Simulation summary

Crystal; Case; Theory; Length of the newly formed Si–O bond in the product [Å]; Length of the newly formed O–H bond in the product [Å]
α-cristobalite SiO2(101) surface with 4.9 single silanols/nm²; etch step (*O)3SiF + MeOH(g) → (*O)2SiF(OCH3) + *OH (MeOH breaking the Si-O back bond), 1.63 nm² cell; r²SCAN+rVV10; 1.62; 0.98